DFT results

Formula; Space group; Functional; Remark; Result
CaGeWO6; P-31c; r²SCAN; -; "maximum phonon frequency 812 cm-1; ⟨ω_ph⟩ 388 cm-1; Debye temperature from the mean phonon frequency 743 K; largest gap in the vibrational density of states (VDOS) 50 cm-1; vibrational zero-point energy 72.1 meV atom⁻¹; specific heat at constant volume at 298 K 0.419 J/g·K"
Ba5(BO3)3(CN); C2221; r²SCAN; -; "maximum phonon frequency 2120 cm-1; ⟨ω_ph⟩ 419 cm-1; Debye temperature from the mean phonon frequency 804 K; largest gap in the vibrational density of states (VDOS) 797 cm-1; vibrational zero-point energy 77.9 meV atom⁻¹; specific heat at constant volume at 298 K 0.389 J/g·K"
Bi3MnS6; P21/m; r²SCAN; "has imaginary modes; may be too low, without LO-TO splitting"; maximum phonon frequency 375 cm-1
NaBa3NbO6; R-3c; r²SCAN; -; "maximum phonon frequency 681 cm-1; ⟨ω_ph⟩ 258 cm-1; Debye temperature from the mean phonon frequency 495 K; largest gap in the vibrational density of states (VDOS) 63 cm-1; vibrational zero-point energy 48.0 meV atom⁻¹; specific heat at constant volume at 298 K 0.377 J/g·K"
Cs2KCrF6; Fm-3m; r2SCAN+U; -; "maximum phonon frequency 560 cm-1; highest zone-centre LO frequency 560 cm-1; ⟨ω_ph⟩ 218 cm-1; Debye temperature from the mean phonon frequency 419 K; largest gap in the vibrational density of states (VDOS) 120 cm-1; vibrational zero-point energy 40.6 meV atom⁻¹"
BaRuO4; P21/c; r²SCAN; -; "maximum phonon frequency 864 cm-1; ⟨ω_ph⟩ 306 cm-1; Debye temperature from the mean phonon frequency 587 K; largest gap in the vibrational density of states (VDOS) 411 cm-1; vibrational zero-point energy 56.9 meV atom⁻¹; specific heat at constant volume at 298 K 0.397 J/g·K"
BiMnS2Br; C2/m; r²SCAN; -; "maximum phonon frequency 312 cm-1; highest zone-centre LO frequency 310 cm-1; ⟨ω_ph⟩ 150 cm-1; Debye temperature from the mean phonon frequency 288 K; largest gap in the vibrational density of states (VDOS) 0 cm-1; vibrational zero-point energy 27.9 meV atom⁻¹"
spinel ZnSc2Se4; -; r²SCAN; -; "maximum phonon frequency 309 cm-1; ⟨ω_ph⟩ 159 cm-1; Debye temperature from the mean phonon frequency 305 K; largest gap in the vibrational density of states (VDOS) 8 cm-1; vibrational zero-point energy 29.6 meV atom⁻¹; specific heat at constant volume at 298 K 0.350 J/g·K"